Q: What does r²SCAN+rVV10 give for an isolated sheet of 2H-WSSe (1-layer-thick film)?
A: The cleavage energy is 0.38 J/m^2.

Q: What does rev-vdW-DF2 give for a Nb atom occupying a Ta lattice site (site 3 of 3) in Ta3WMo3 (space group R3m) (-2.25% biaxial strain in the (0001) plane, 1/12 doping)?
A: The electronic density of states near the Fermi level (within about 0.4 eV) is 0.491 states/eV per atom.

Q: What does DFT (PBEsol) give for a neutral missing In atom in Ni2MnIn (space group Fm-3m) (32-atom supercell)?
A: The electronic density of states near the Fermi level (within about 0.4 eV) is 0.714 states/eV per atom, the spin polarization near EF is -26.67 %, the cell spin magnetic moment is 33.58 Bohr magnetons and the max. atomic spin moment ms is 3.601 Bohr magnetons.

Task: estimate the DFT (PBEsol) result for Ta3Mo2CrN6 (space group P3m1).
Answer: length of lattice vector a 2.852 Å and c-axis length 16.90 Å

Q: What does DFT (PBEsol) give for Mg2Be4PN3 (space group Cm)?
A: The density ρ is 2.767 g/cm3, the mean distance to the closest neighbouring atom is 1.864 Å, the length of lattice vector a is 12.12 Å, the unit-cell edge length b is 3.082 Å, the c-axis length is 5.639 Å and the angle between the a and c axes of the conventional cell is 116.1 deg.

Q: What does DFT-LDA give for an isolated sheet of ZrTe5 (space group Cmcm) (1-layer-thick film)?
A: The formation energy is -0.46 eV atom⁻¹.

Q: What does r2SCAN meta-GGA give for Pt3CoSi4 (space group P21/m)?
A: The electronic density of states near the Fermi level (within about 0.4 eV) is 0.238 states/eV per atom.

Task: estimate the DFT (PBE) result for a neutral missing N atom (site 1 of 3) in Ta2Nb2CN3 (space group P3m1) (32-atom supercell).
Answer: electronic density of states near the Fermi level (within about 0.4 eV) 0.363 states/eV per atom